Computed values

Calculations on a Ga dangling bond (backed by two As and one O) (charge -1; 0.1 Å into the GaAs from the interface; nearest its centre are Ga at 0.0 Å, O at 2.1 Å and As at 2.6 Å) in a stack of Ga-terminated GaAs(001) capped with Al₂O₃ with PBEsol on HSE06 geometries (remark: atoms' shifts narrowly missed their lab check; one small model of the interface) yield a defect-induced Ga 2p core-level binding-energy shift without final-state effects, for an individual atom 0.0 Å from the defect centre of -0.98 eV, a defect-induced O 1s core-level binding-energy shift without final-state effects, for an individual atom 2.1 Å from the defect centre of -0.77 eV, a defect-induced As 3d core-level binding-energy shift without final-state effects, for an individual atom 2.6 Å from the defect centre of -0.46 eV, a defect-induced As 3d core-level binding-energy shift without final-state effects, for an individual atom 2.7 Å from the defect centre of -0.48 eV, a defect-induced Al 2p core-level binding-energy shift without final-state effects, for an individual atom 3.0 Å from the defect centre of -0.38 eV and a defect-induced O 1s core-level binding-energy shift without final-state effects, for an individual atom 3.2 Å from the defect centre of -0.17 eV. With PBEsol on HSE06 geometries, we obtain for a regular As-As bond with added 2 H (charge 0; 1.2 Å into the In0.5Ga0.5As from the interface; nearest its centre are As at 1.2 Å, H at 1.4 Å and In at 2.5 Å) in a stack of As-terminated In₀.₅Ga₀.₅As(001) capped with Al₂O₃ (remark: atoms' shifts narrowly missed their lab check; one small model of the interface; the alloy is an ordered stand-in; atoms move off their sites) a defect-induced Ga 2p core-level binding-energy shift without final-state effects, for an individual atom 4.2 Å from the defect centre of 0.05 eV, a defect-induced O 1s core-level binding-energy shift without final-state effects, for an individual atom 4.5 Å from the defect centre of 0.01 eV, a defect-induced As 3d core-level binding-energy shift without final-state effects, for an individual atom 4.7 Å from the defect centre of 0.13 eV, a defect-induced O 1s core-level binding-energy shift without final-state effects, for an individual atom 5.0 Å from the defect centre of 0.02 eV, a defect-induced Al 2p core-level binding-energy shift without final-state effects, for an individual atom 5.4 Å from the defect centre of 0.29 eV and a defect-induced As 3d core-level binding-energy shift without final-state effects, for an individual atom 5.5 Å from the defect centre of 0.13 eV.